Simulation summary

At the HSE06+D3 level, a free-standing 2D crystal of BSe (boron monoselenide) (Fmm2, #42) (1 layer) shows a cleavage energy Ecl of 0.21 J/m².

At the HSE06 level, CdCaBaSb2 (Cmc2_1, #36) shows an average volume per atom of 33.4 A^3/atom.

According to r²SCAN, P substituting for C (next to 3 Mo and 3 Ti) in Ti2MoC2Si (P-6m2) (1 in 16) has a cell parameter a of 3.092 Å, a c of 17.57 Å, a mean dopant–neighbour distance over the 6 closest atoms of 2.348 Å and a change in cell volume per atom of 2.026 %.

At the GGA-PBEsol level, WTi2CaO8 (C2/m, #12) (remark: doubtful) shows a conduction-band effective mass of 1.35 m0.

According to r²SCAN, Sn substituting for Al (site 3 of 3) in GaAlAs2 (P3m1) (1 in 9) (remark: doubtful) has a net spin magnetic moment per cell of 0.375 μB and a maximum spin magnetic moment on a single atom of 0.061 μB.

At the r2SCAN+rVV10 level, As_{O} (site 1 of 5) in SnTiBa2O6 (Pmm2, #25) (1 in 24) shows a substitution energy E_sub of 8.35 eV.

At the GGA-PBEsol level, Au2Si (Fm-3m) shows a density of electronic states g(E) within roughly 0.4 eV on either side of the Fermi level of 0.373 states/eV per atom.

According to r2SCAN+D3(BJ), V_{P}^0 in Al2GaInP4 (I-4, #82) (32-atom cell) (remark: doubtful) has a net spin magnetic moment per cell of 0.333 μB and a maximum spin magnetic moment on a single atom of 0.049 μB.

At the GAM level, BaSrAl4O8 (P1) shows a G_VRH of 38.32 GPa, a polycrystalline Young's modulus (Hill) of 99.86 GPa, a max. Γ phonon freq. (computed cell) of 886.2 cm-1, a ν_VRH of 0.303, a longitudinal wave speed cL in a polycrystal of 6.079 km/s and a shear sound speed (polycrystalline) of 3.233 km/s.

At the r²SCAN level, a (110) film of Mn4FePtNi4 (about 9 Å thick (on the ordered crystal's own axes), with Cr for the outermost Mn) shows a magnetization M of 2.26 Bohr magnetons per atom.

At the GGA-PBEsol level, Mn2Ti3Zr (P4/mmm, #123) shows an average volume per atom of 14.9 A^3/atom.

At the rev-vdW-DF2 level, PbSnLa2O2 (P4mm, #99) shows a mixing energy relative to LaSnO and LaPbO in the P4/nmm structure of 2.924 meV per atom.